DFT results

Hf2NbGe (P4/mmm) by r²SCAN → mean atomic volume 19 A^3/atom
CaPd4Si2 (P4_2/mnm) by r²SCAN → mean atomic volume 16 A^3/atom
Y4MnZn (P-1) by r²SCAN → mean atomic volume 27 A^3/atom
Sc2Pd3Pt3 (Pmmm) by r²SCAN → mean atomic volume 16 A^3/atom